First-principles data

tetragonal hafnium orthosilicate [I41/amd], boron substitutional on silicon next to a boron substitutional on silicon, charge -1, spin 1/2, about C1 symmetry, nucleus: B with 4 O at 1.50 to 1.51 Å, part of the defect, 3.53 Å from the atom with the most spin / HSE06 hybrid DFT (remark: this charge is never the stable one; in a test radical the isotropic part was over 25% off the all-electron value) / smallest-magnitude ¹¹B A-tensor principal component: 0.35 MHz / principal ¹¹B hyperfine coupling constant with the second-largest absolute value: -1.11 MHz / principal ¹¹B hyperfine coupling constant with the largest absolute value: -1.40 MHz / core polarisation term of the ¹¹B isotropic HFCC: 0.07 MHz
c-boron nitride, carbon substitutional on boron next to a boron vacancy, charge +1, spin 3/2, about Cs symmetry, nucleus: B with 4 N at 1.53 to 1.57 Å, 3.08 Å from the atom with the most spin, mean of 2 alike / HSE06 hybrid DFT (remark: in a test radical the isotropic part was over 25% off the all-electron value) / smallest-magnitude ¹¹B A-tensor principal component: -4.15 MHz / principal ¹¹B hyperfine coupling constant with the second-largest absolute value: -6.98 MHz / principal ¹¹B hyperfine coupling constant with the largest absolute value: -7.61 MHz / core polarisation term of the ¹¹B isotropic HFCC: 0.60 MHz